Calculated properties

rev-vdW-DF2 run on α-cristobalite SiO₂(101) slab bearing 4.9 single silanols (≡Si-OH) per square nanometer of surface, band of the antisymmetric C-H stretch of CH2 bonded to two C (one mode per cell) at the reacting site after the step Ru(chd)(CO)3 → Ru(chd)(CO)2* + CO (chd = 1,3-cyclohexadiene), cell covering 1.6 square nanometres (remark: not checked against measurements; the product may have lower forms) finished: IR band intensity per simulation cell (electric field along the surface normal) = 2.1 km/mol